| Crystal | Space group | Case | Functional | Remark | Result | experiment |
|---|---|---|---|---|---|---|
| Rh₅Pt₃ | I4̄m2 | - | r²SCAN | - | near-Fermi-level density of states (DOS, window half-width ≈ 0.2 eV) 1.577 states/eV per atom | - |
| Ta₅Pd | C2/m | - | PET-OMAD-S (machine-learned potential) | - | Hill-averaged shear modulus G_H 55.93 GPa; polycrystalline Young's modulus (Hill) 153.1 GPa; isotropic Poisson ratio (VRH) 0.368; longitudinal sound speed in the polycrystalline material 4.058 km s⁻¹; speed of sound (shear waves, polycrystal) 1.853 km s⁻¹; Debye characteristic temperature from elastic data 241.0 K | - |
| BeZn₄S₃Se₂ | R3m | - | HSE06 | - | formation enthalpy -0.9 eV atom⁻¹ | - |
| Ag₂Sn | Cmcm | - | r²SCAN | - | bulk modulus K 76 GPa | - |
| antimony | Imma | - | HSE06+D3(BJ) | - | calculated bandgap energy 0.0 eV | Sb (amorphous): band gap = 0.1 eV |
| Ca₂LuPd₇P₃ | I4̄m2 | - | r²SCAN | - | bulk modulus K 126 GPa | - |
| Cd7Se5Te2 | R3m | - | MACE-MPA-0 (machine-learned potential) | - | c44 11.32 GPa; isotropic Poisson ratio (VRH) 0.344; longitudinal sound speed in the polycrystalline material 3.229 km s⁻¹; speed of sound (shear waves, polycrystal) 1.573 km s⁻¹; Debye characteristic temperature from elastic data 165.6 K | - |
| Nb4ReMo | Cmmm | at 3 GPa | r²SCAN | - | mean atomic volume 17 Å³ per atom | - |
| chromium phosphide | I4₁md | in the VP lattice | SOGGA11 | - | near-Fermi-level density of states (DOS, window half-width ≈ 0.2 eV) 0.966 states/eV per atom; mean carrier speed at the Fermi energy 1.997 10⁵ m/s; largest on-site spin moment 0.569 μ_B | - |
| defect chalcopyrite mercury gallium selenide | - | - | GLLB-SC | - | calculated bandgap energy 1.8 eV | band gap = 1.95 eV (defect chalcopyrite, 298 K) |
| Y4LuP5 | I4/m | - | LAK | - | reflectivity at 589 nm 35.49 %; real refractive index (589 nm) 3.313; Im(ñ) at 589 nm 1.393; real refractive index (193 nm) 2.014; Im(ñ) at 193 nm 1.975 | - |
| InAlPSb | P2₁/m | - | PBEsol | - | near-Fermi-level density of states (DOS, window half-width ≈ 0.2 eV) 0.295 states/eV per atom | - |
| AgBi₃O₆ | P2/m | in the CuBi₃O₆ lattice | mBJ | doubtful | directional harmonic mean hole mass ⟨1/m_h*⟩⁻¹ 3.242 mₑ | - |
| TlAlF₆ | R3̄ | - | SCAN | - | directional harmonic mean hole mass ⟨1/m_h*⟩⁻¹ 2.708 mₑ | - |
| BaPbHf₂O₆ | Pmm2 | shear strain of +6.75% between the [001] and [010] directions | PBEsol | doubtful | directional harmonic mean hole mass ⟨1/m_h*⟩⁻¹ 1.610 mₑ | - |
| TlInCl₆ | C2 | (001) in-plane biaxial strain of -1.2% | HSE06+D3 | - | calculated lowest direct band-gap energy E_dir 3.915 eV; strain energy per atom 1.396 meV per atom; ⟨σ_∥⟩ (tension positive) -0.649 GPa | - |
| Sr₂SiGeH₁₂ | R3̄m | (0001) in-plane biaxial strain of +1.2% | HSE06 | - | electron effective mass m* 0.31 mₑ | - |
| Ru₄IrCu₃Al₈ | Amm2 | - | optPBE-vdW | - | near-Fermi-level density of states (DOS, window half-width ≈ 0.4 eV) 0.371 states/eV per atom | - |
| Sc2Se2Te | R3m | - | HSE06 | - | calculated bandgap energy 1.0 eV | - |
| K₄NiO₄ | C2/m | - | PET-OMat-S (machine-learned potential) | - | bulk modulus K 28 GPa | - |
| Na₂ZnMnCl₆ | R3 | in the Na₂CdMnCl₆ lattice | DD-r2SCANH | - | total magnetic moment per atom 0.5 Bohr magnetons per atom | - |
| Hg₄ZnSeTe₄ | R3m | - | SevenNet-l3i5 (machine-learned potential) | - | bulk modulus K 36 GPa | - |
| Au₃Ag₂Zn | Cmmm | -1.5% uniaxial strain parallel to [100] | r²SCAN | - | unit-cell parameter a 4.065 Å; density 14.32 g/cc; average nearest-neighbor distance ⟨d_NN⟩ 2.803 Å; distance from silver to the closest atom in its first coordination shell 2.815 Å; d_max from Ag to its first coordination shell 3.004 Å; mean strain normal to the load axis 0.720 % | - |
| YCr₂AlO₆ | R3 | - | PBEsol | - | lowest optical phonon frequency at Γ (imaginary shown as negative) 167.4 cm⁻¹ | - |
| Pb₃H₄Br₂ | P3̄m1 | - | PBEsol | - | mean atomic volume 21 Å³ per atom | - |
| RbAgC₂ | P4₂/mmc | - | LDA | - | formation enthalpy 0.5 eV atom⁻¹ | - |
| ZnHg₃P₈ | C2/m | (100) in-plane biaxial strain of -0.75% | r2SCAN+D3(BJ) | - | d_max from Hg to its first coordination shell 2.486 Å; perpendicular strain ε_⊥ along the (100) normal 0.463 % | - |
| C₂H₆Cd | P2₁/c | - | LDA | - | electron effective mass m* 0.76 mₑ | - |
| β-tungsten carbide | - | - | r²SCAN | - | near-Fermi-level density of states (DOS, window half-width ≈ 0.2 eV) 0.530 states/eV per atom; mean carrier speed at the Fermi energy 7.513 10⁵ m/s; total energy with respect to the WC structure type 497.2 meV per atom | - |
| Mn5Co3B8 | Cm | - | PET-OMat-S (machine-learned potential) | without LO-TO splitting | ω_max(Γ) 755 cm⁻¹ | - |
| YAgS₂ | C2/m | - | PET-OMAD-S (machine-learned potential) | - | bulk modulus K 54 GPa | - |
| AgBi₂ | P3̄m1 | in the HgBi₂ lattice | PBEsol | doubtful | mean carrier speed at the Fermi energy 7.303 10⁵ m/s | - |